Calculated properties

Calculations on a neutral N vacancy (site 1 of 4) in Ge3N4 [P31c] (28-atom cell, N-rich) with DFT (PBE) (remark: doubtful) yield a formation energy of 2.41 eV. Calculations on a (001)-oriented TiCoSi surface [Pnma] (d_slab = 10.4 Å) with DFT (PBE) yield a N(E) within ~0.2 eV of E_F of 1.091 states/eV per atom. With r²SCANh, we obtain for a (11-20)-oriented CdHfO3 surface [R3c] (d_slab = 5.5 Å) an electron affinity χ of 3.29 eV. With DFT (PBE), we obtain for a (0001)-oriented Ni3Sn surface [P63/mmc] (d_slab = 6.3 Å) a work function φ of 4.49 eV.